Simulation summary

We ran rVV10 on NdBr3 (Cmcm) (remark: doubtful: differences from other cells or methods may come from unequal k-meshes, smearings or other settings) and found that its harmonic average of the effective mass of holes over crystal directions is 1.442 m_e.
We ran r2SCAN on the tetragonal Mg4IrCu (110) surface (P4/mmm) (film 9.1 angstroms in thickness) and found that its work function is 4.1 eV.
We ran HSE06 on the (110) surface of NbMo3 (Fm-3m) (4.5 Å film) (remark: doubtful: it includes the strain energy of another functional's geometry) and found that its surface formation energy is 3.0 J/m².
When tetragonal MgCoGe (P4/nmm) is calculated with HISS, the calculated band gap is 0.0 eV.